formula; symmetry; system; functional; remark; result
Sr2Te3O8; No. 15; electron transport; HSE06+SOC; -; Seebeck coefficient α for a doping density of 1e+21/cm³ at 300 K -67 uV/K
Hg2MgTl3F9; No. 164; -; r²SCAN; -; "electric field gradient Vzz at Mg 0.018 ×10²¹ V/m²; absolute value of the nuclear quadrupole coupling constant of magnesium 0.087 MHz; highest Mg NQR frequency 0.026 MHz; electric field gradient Vzz at Hg 1.70 ×10²¹ V/m²; electric field gradient asymmetry η at the mercury nucleus 0.00"
C2H6N4O4PRb; Fdd2; at 300 K; r2SCAN+rVV10; -; "lattice thermal conductivity (kL) 1.0 W/mK; κL (isotopically pure) 1.0 W/mK; heat-capacity-weighted mean anharmonic linewidth relative to frequency (%) 3.4"
orthorhombic bismuth sulfide; -; Cl replacing S (Cl_S), 4c (0.21, 0.25, 0.31); HSE06; further charges may be stable; "transition level (+/-) above Ev 1.94 eV; transition level (+/-) below Ec 0.04 eV"
ordered InSe0.75S0.25; No. 186; p-type transport; r2SCAN+SOC; The undoped crystal's own electrons and holes change the coefficient by 10 μV/K or more up to 10¹⁸ per cm³ at 900 K, and the second set's often at heavier doping and lower temperature too. Those values hang on the gap, and on giving electrons and holes the same relaxation time. r2SCAN usually makes a gap too narrow. HSE06 gives these bands a gap of 1.25 eV; Seebeck coefficient α for a doping density of 1e+21/cm³ at 300 K 18 uV/K
monoclinic TiO(20-1)/cubic CsPbBr3(100); -; -; r2SCAN+rVV10 with HSE06 band edges; this method failed a lab check: a barrier's change between two metals on one substrate; ΦBn 0.09 eV
Cr5Ge3B; No. 193; -; r2SCAN+SOC; -; "MAE/V 0.22 MJ/m³; magneto-crystalline anisotropy energy E_MCA 0.030 meV per magnetic atom; anisotropy field 0.69 T; magnetic hardness parameter √(K/(μ₀M_s²)) 0.66; theoretical maximum energy product 128 kJ/m³"
NiIr; Pmma; -; r²SCAN; -; "absolute value of the nuclear quadrupole coupling constant of iridium 134 MHz; highest Ir NQR frequency 67.4 MHz"
ZnAgPt2; No. 166; -; r²SCAN; -; "electric field gradient Vzz at Pt 11.7 ×10²¹ V/m²; electric field gradient asymmetry η at the platinum nucleus 0.00"
ordered Sn0.125Ge0.875Te; No. 160; Ga replacing Ge (Ga_Ge), 9b lattice site, (x, y, z) = (0.17, 0.83, 0.33), growth limit where this defect forms most easily; r2SCAN+rVV10 with HSE06 band edges; -; formation energy ΔEf with the Fermi level at the center of the bandgap 0.22 eV
AgSc5; No. 8; -; r²SCAN; -; maximum ρλ over the transport axes 130 ×10⁻¹⁶ Ω m²
Al3MnY2; No. 194; -; r2SCAN+SOC; -; "MAE/V -0.066 MJ/m³; magneto-crystalline anisotropy energy E_MCA -0.049 meV per magnetic atom"
Sn4ZnAg3Sr2; No. 115; -; r²SCAN; -; elastic anisotropy (universal index) 0.91
Ti2O(PO4)2; P-1; at 600 K; r²SCAN; -; "median vg of heat-carrying phonons along the κ_max direction 2.4 km/s; median lifetime of heat-carrying phonons along the direction of highest thermal conductivity 2.2 ps"
AuOF; No. 148; Mössbauer signal from 197Au nuclei; r²SCAN; -; "gold quadrupole splitting Δ 0.59 mm/s; electric field gradient Vzz at Au 5.35 ×10²¹ V/m²; electric field gradient asymmetry η at the gold nucleus 0.46"
monolayer MoTe2/Ag(110) interface; -; -; r2SCAN+rVV10; -; vacuum level change (sheet-covered minus bare surface) -0.077 eV